Calculations on W (bcc) sigma-5 (210)[001] symmetric tilt boundary containing Mo (area per solute atom of 0.90 nm²) with r2SCAN (remark: not checked against measurements) yield a free-surface segregation energy from a substitutional site in bulk W (negative if bound) (solute at its most stable site on either fracture surface) of -0.56 eV.

With r2SCAN, we obtain for F segregant at the N-terminated W(110)/TiN(111) coincidence interface (solute coverage 1 atom per 0.99 nm², 14:13 coincidence cell, 0.8° rotation, TiN strained 0.8% and -2.2%) (remark: not checked against measurements; an idealized interface, with no sites tried inside the TiN) a free-surface segregation energy from a substitutional site in bulk W (negative if bound) (solute on the TiN fracture surface) of -6.15 eV.